(101) surface of α-cristobalite SiO$_2$ with 4.9 Q³ silanols per nm², reaction O-SiMe2(OMe)* + H2O → O-SiMe2(OH)* + MeOH (co-reactant's ligand exchange; following O-H* + SiMe2(OMe)2 → O-SiMe2(OMe)* + MeOH; the grafted Si is bonded to one O of the surface), 1.63 nm² surface cell
functional: r2SCAN+rVV10
Si-O distance at the transition state (a bond that the reaction forms): 1.84 Å
H-O distance at the transition state (a bond that the reaction forms, shorter of two): 1.34 Å
H-O distance at the transition state (a bond that the reaction forms, longer of two): 1.46 Å
O-H distance at the transition state (a bond that the reaction breaks, shorter of two): 1.04 Å
O-H distance at the transition state (a bond that the reaction breaks, longer of two): 1.11 Å
Si-O distance at the transition state (a bond that the reaction breaks): 1.96 Å